DFT results

Sr2ZrO4 (Pbam, no. 55), (010) slab, top layer SrO, then O | r2SCAN | bulk CBM minus lowest unoccupied surface-state energy: 0.63 eV | azimuthally averaged tensile surface stress: -0.2 N/m